{"formula": "gas-phase formation of Ti(PH2)I3 and HI from TiI4 and PH3 by protonolysis", "xc": "ωB97X-D3(BJ)", "length of the reacting Ti–I bond in the first reactant [Å]": 2.49, "Ti-I Mayer BO (reacting bond, reactant 1)": 1.33, "first reactant's Hirshfeld charge on titanium [e]": 0.17, "reacting H-P bond distance in reactant 2 [Å]": 1.42, "H–P Mayer bond order in the second reactant (reacting bond)": 0.98}
{"formula": "reaction Al(CH3CH(CH2)CH3)2(hfac)* → Al(CH3CH(CH2)CH3)(hfac)* + CH3CH(CH2)CH3* on Al/Cu-terminated θ-CuAl2(101)", "case": "hfac: hexafluoroacetylacetonate", "xc": "harmonic transition-state theory on r²SCAN+rVV10//rev-vdW-DF2", "remark": "the same calculation in rev-vdW-DF2 missed its lab check on barriers; the surface itself rearranges; the barrier may be far too high, as the top wasn't joined to the reactant; no saddle, as the path falls straight to the products; further bonds break past the saddle", "decadic logarithm of the forward rate coefficient in s⁻¹ at 200 °C": 9.9, "decadic logarithm of the forward rate coefficient in s⁻¹ at 300 °C": 10.5, "decadic logarithm of the forward rate coefficient in s⁻¹ at 400 °C": 10.8}
{"formula": "amorphous In-Ga-Zn oxide (In:Ga:Zn = 1:2:1)", "case": "H atom (of a hydroxyl; nearest O at 0.970 and 2.19 Å; its O has Ga at 1.93 Å (which has 5 O), Ga at 1.94 Å (4 O)) at interstitial H (charge +1; as a hydroxyl; nearest metals Ga at 2.5 Å, Ga at 2.5 Å, Zn at 2.9 Å, In at 3.0 Å and In at 3.9 Å)", "xc": "HSE06 on r²SCAN geometries", "remark": "such values missed their lab check, which had only other elements; a learned potential made the glass", "²H NMR quadrupolar coupling parameter C_Q [MHz]": 0.284, "electric field gradient asymmetry parameter": 0.09}
{"formula": "Si", "case": "silicon-gold pair (Si_i–Au_Si), net spin 1 μB at charge 0 and 0 μB at charge -1, in a metastable form at charge -1", "xc": "DD-r²SCAN", "remark": "it has rearranged away from the named sites; one charge is never the lowest (negative U)", "(-1/0) thermodynamic transition level above the valence band edge [eV]": 1.07, "(-1/0) thermodynamic transition level below the conduction band edge [eV]": 0.08}
{"formula": "GaN(0001) with 5.7 × 10¹⁴ HF/cm² adsorbed on an initial termination of 75% Ga–OH and 25% Ga–H2O", "case": "removal of one surface atom as NH3(g), 1.05 nm² cell", "xc": "RPBE//r²SCAN+rVV10", "remark": "not checked against measurements; a rebuilt layer, which a real surface needn't reach; an upper bound; the polar slab has an unscreened field; the starting surface has a lower form", "removal energy at the easiest site found, with any ligands taken from the surface [eV]": 0.90}
{"formula": "pristine GaAs (110) facet", "case": "N atom (in C6H18N3Ti; bonded to 2 C and Ti; one of 2 alike) of the adsorbed product of the step Ti(NMe2)4 → Ti(NMe2)3* + NMe2*, coverage 0.74 per nm²", "xc": "r²SCAN ΔSCF on r²SCAN+rVV10 geometries", "remark": "its lab check passed, but had no case like this; the product may have lower forms; less sure, as electrons probably drifted into a level that the hole pulls down", "N 1s binding energy (referenced to the vacuum level of the adsorbate-free surface, calibrated to one measured line) [eV]": 403.46}
{"formula": "ordered Mg0.5Zn0.5Se", "sg": "P-4m2, no. 115", "case": "tungsten substituting for zinc, an ordered alloy", "xc": "r²SCAN+rVV10", "remark": "this charge state isn't settled", "shortest W–Se separation, defect charge +1 [Å]": 2.51, "off-center displacement of W (charge state +1) [Å]": 0.09}
{"formula": "sinoite (Si2N2O)", "case": "nitrogen-boron pair (N_O–B_Si), charge -1, spin 1/2, about C1 symmetry, nucleus: O with 2 Si at 1.61 to 1.63 Å, 5.01 Å from the atom with the most spin", "xc": "PBEsol on HSE06 geometries", "¹⁷O Fermi contact term [MHz]": -4.39, "A_dip(¹⁷O) (A∥ = A_iso + 2A_dip) [MHz]": -0.66, "nuclear quadrupole coupling constant of ¹⁷O [MHz]": -5.05, "Voronoi spin population of the atom [electrons]": 0.004}